Calculated properties

At the PBEsol on HSE06 geometries level, a complex of the Li interstitial and Au at a substitutional site in Si-I (charge -1, spin 1/2, about C1 symmetry, nucleus: Si with 4 Si at 2.35 to 2.37 Å, 5.88 Å from the atom with the most spin) shows an integrated spin magnetization in the atom's Voronoi volume of 0.030 electrons. According to r2SCAN on HSE06 geometries, a complex of the O vacancy and C incorporated on the O sublattice in ordered Hf₀.₅Zr₀.₅O₂ in Pc, #7 (polar orthorhombic phase, Hf and Zr in alternate (001) planes, charge -1, spin 1/2, on the O site with 1 Hf and 2 Zr at a mean 2.11 Å and the O site with 2 Hf and 2 Zr at a mean 2.19 Å, about C1 symmetry, nucleus: Hf with 6 O at 2.09 to 2.29 Å and 1 C at 2.15 Å, 6.35 Å from the atom with the most spin) (remark: this charge is never the stable one) has an integrated spin magnetization in the atom's Voronoi volume of 0.020 electrons. At the r2SCAN on HSE06 geometries level, Ca on Hf's site next to interstitial Cu in monoclinic HfO2 in P21/c (charge +2, spin 1/2, about C1 symmetry, nucleus: Hf with 7 O at 2.04 to 2.23 Å, 2.1 Å from the atom with the most spin) shows an integrated spin magnetization in the atom's Voronoi volume of -0.007 electrons. According to r2SCAN on HSE06 geometries, Ir incorporated on the Al sublattice in sapphire (Al₂O₃) (charge +3, spin 3/2, about C3 symmetry, nucleus: Ir with 6 O at 1.87 to 1.94 Å, part of the defect and with the most spin) has an integrated spin magnetization in the atom's Voronoi volume of 1.442 electrons. According to HSE06 hybrid DFT, a complex of antisite Ga on the As sublattice and antisite Ga on the As sublattice in zinc-blende GaAs (charge -1, spin 1/2, about C1 symmetry, nucleus: As with 4 Ga at 2.45 to 2.49 Å, 4.14 Å from the atom with the most spin) (remark: sensitive to the k-mesh) has an integrated spin magnetization in the atom's Voronoi volume of 0.043 electrons, a s-orbital spin population in the atom's PAW sphere of 0.002 electrons and a local p-channel spin population (PAW-sphere projection) of 0.024 electrons. At the r2SCAN on HSE06 geometries level, interstitial Mo in 4H-SiC in P63mc (4H polytype, charge +3, spin 3/2, about C3v symmetry, nucleus: Si with 4 C at 1.87 to 1.88 Å, 3.97 Å from the atom with the most spin, mean of 3 alike) (remark: the ground state is unsure) shows an integrated spin magnetization in the atom's Voronoi volume of 0.008 electrons. At the r2SCAN on HSE06 geometries level, Rh on Zr's site in monoclinic ZrO2 in P21/c (charge -2, spin 1/2, about C1 symmetry, nucleus: Zr with 7 O at 1.98 to 2.27 Å, 3.26 Å from the atom with the most spin) (remark: this charge is never the stable one) shows an integrated spin magnetization in the atom's Voronoi volume of 0.003 electrons. At the DD-PBE0 on HSE06 geometries level, Al on Si's site next to Zr on Si's site in α-quartz SiO2 in P3221 (charge 0, spin 1/2, about C1 symmetry, nucleus: Si with 4 O at 1.60 to 1.62 Å, 3.46 Å from the atom with the most spin) (remark: HSE06, which gave the structure, may spread the hole too far) shows an integrated spin magnetization in the atom's Voronoi volume of -0.001 electrons. According to DD-PBE0 on HSE06 geometries, a complex of Nb incorporated on the Sn sublattice and Al incorporated on the Sn sublattice in rutile SnO₂ (charge +1, spin 1/2, about Cs symmetry, nucleus: Nb with 6 O at 1.89 to 2.08 Å, part of the defect, 4.69 Å from the atom with the most spin) has an integrated spin magnetization in the atom's Voronoi volume of 0.000 electrons. According to PBEsol on HSE06 geometries, Fe incorporated on the La sublattice in hexagonal La₂O₃ (charge 0, spin 5/2, about C3v symmetry, nucleus: Fe with 4 O at 1.90 to 1.93 Å, part of the defect and with the most spin) has an integrated spin magnetization in the atom's Voronoi volume of 3.905 electrons. At the HSE06 hybrid DFT level, a complex of N incorporated on the O sublattice and N incorporated on the O sublattice in zircon-type ZrSiO₄ (charge -1, spin 1/2, about C1 symmetry, nucleus: Zr with 7 O at 2.13 to 2.30 Å and 1 N at 2.16 Å, 2.16 Å from the atom with the most spin) (remark: this charge is never the stable one) shows an integrated spin magnetization in the atom's Voronoi volume of 0.001 electrons, a s-orbital spin population in the atom's PAW sphere of -0.002 electrons and a N_d↑ − N_d↓ in the atom's PAW sphere of -0.002 electrons. According to r2SCAN on HSE06 geometries, Hg on Ga's site in zinc-blende GaP in F-43m (charge 0, spin 1/2, about Cs symmetry, nucleus: P with 3 Ga at 2.32 to 2.35 Å and 1 Hg at 2.48 Å, 4.05 Å from the atom with the most spin, mean of 2 alike) (remark: probably depends on the cell's size; sensitive to the k-mesh) has an integrated spin magnetization in the atom's Voronoi volume of 0.048 electrons.